PBE0 run on Heusler Rh2MnGe (#225) finished: μ_spin(Rh) = 0.51 μB, μ_spin(Mn) = 4.09 μB
BLYP run on Rh2Si (Pnma) finished: μ_spin(Rh) = 0.00 μB
r2SCAN+D4 run on HoRh (Pm-3m) (remark: 4f moments left out) finished: μ_spin(Rh) = 0.00 μB
optB86b-vdW run on CsCl-type HfRh finished: μ_spin(Rh) = 0.00 μB